Crystal; Symmetry; System; Theory; Remark; Result
monoclinic Cs2BeO2; No. 12; -; HSE06; -; calculated smallest direct gap 3.837 eV
Ca2CdO3; -; (001) surface slab, slab thickness ca. 10 Å, Miller indices {110} in the underlying cubic lattice, Sr substitution at the outermost Ca positions; HSEsol; -; calculated smallest direct gap 2.305 eV
triclinic H3CdSI3; No. 1; -; HSE06+D3; -; calculated smallest direct gap 3.270 eV
SrCa2Te3; P-3m1; (11-20) surface, 13.6 Å film; HSE06; -; calculated smallest direct gap 2.357 eV
Cd6SSe4Te; C2; (100) surface, 6.5 Å film; PBEsol; -; calculated smallest direct gap 1.484 eV
rhombohedral BeZn3S2Se2; No. 160; (11-20) surface, 5.7 Å thick film; r2SCAN+D3(BJ)-ATM; -; calculated smallest direct gap 2.795 eV
rhombohedral Cd3Hg2SeTe4; No. 160; (11-20) surface, 4.5 Å thick film; PBEsol+D3(BJ); -; calculated smallest direct gap 1.934 eV
monoclinic La3NPBi; No. 11; (010) surface, 8.6 Å thick film; HSE06; -; calculated smallest direct gap 1.063 eV
Sr2CuO2Br; R-3m; (11-20) surface, 4.0 Å film; PBEsol+U+D3; -; calculated smallest direct gap 2.421 eV
hexagonal LiAgC2; No. 187; (11-20) surface, 3.8 Å thick film; HSE06; -; calculated smallest direct gap 4.308 eV
rhombohedral Zn5Se3Te2; No. 160; (11-20) surface, 6.2 Å thick film; PBEsol; -; calculated smallest direct gap 1.843 eV
BiSb3Te6; -; (010) surface slab, thickness ≈ 8 Å, indices referred to the ordered cell, Se substituted for the outermost Te; HISS; doubtful; calculated smallest direct gap 1.239 eV
monoclinic NaHgSe; No. 12; -; r2SCAN+SOC; -; calculated smallest direct gap 1.900 eV
cubic K2NaIrH6; No. 225; (110) surface, 11.3 Å thick film; r2SCAN+SOC; -; calculated smallest direct gap 2.135 eV
monoclinic Mo2SSe2Te; No. 8; -; HISS; -; calculated smallest direct gap 1.752 eV
monoclinic CsHgBrI2; No. 11; (100) surface, 7.8 Å thick film; HSE06; -; calculated smallest direct gap 3.684 eV
tetragonal Sr4PbS5; No. 139; (100) surface, 8.4 Å thick film; optB86b-vdW; -; calculated smallest direct gap 1.715 eV
KLiCu2Br4; I222; (001) surface, 4.2 Å film; PBEsol+D3(BJ); -; calculated smallest direct gap 2.750 eV
cesium bromide; -; (10-10) surface slab, approx. thickness 13 Å, Tl instead of the outermost Cs; HSE06; -; calculated smallest direct gap 4.568 eV
PH4Br; P4/nmm; -; HISS; -; "calculated smallest direct gap 6.016 eV; hole mass (harmonic mean over directions) 2.133 m_e"
FrAt; Pm-3m; (110) surface, 16.5 Å film; r2SCAN; -; calculated smallest direct gap 3.009 eV
cubic NbSeI; No. 216; (001) surface, 10.7 Å thick film; HSE03+SOC; -; calculated smallest direct gap 0.954 eV
Zn3S2Se; Cmc21; -; HSE12s; -; calculated smallest direct gap 3.047 eV
CsBH4; F-43m; (001) surface, 14.4 Å film; GW (G0W0@r2SCAN); doubtful; calculated smallest direct gap 8.890 eV
orthorhombic IrSbS; No. 29; -; PBEsol; -; calculated smallest direct gap 1.438 eV
orthorhombic Mg2Zn3S5; No. 44; (100) surface, 7.7 Å thick film; HSE06; -; calculated smallest direct gap 3.919 eV
trigonal CdZn2Se3; No. 156; -; PBE0@PBE; -; calculated smallest direct gap 2.404 eV
monoclinic BeZn3SeTe3; No. 8; (010) surface, 4.1 Å thick film; HISS; -; calculated smallest direct gap 4.123 eV
orthorhombic CsHg2GaSe4; No. 23; (001) surface, 9.1 Å thick film; HISS; -; calculated smallest direct gap 3.141 eV
Cd3Hg2Te5; Imm2; (100) surface, 9.2 Å film; PBEsol; -; calculated smallest direct gap 1.051 eV
trigonal Zn4SSe3; No. 156; (11-20) surface, 7.9 Å thick film; HISS; -; calculated smallest direct gap 3.716 eV
monoclinic HgGa2Se2; No. 12; (010) surface, 7.5 Å thick film; PBEsol; doubtful; calculated smallest direct gap 0.799 eV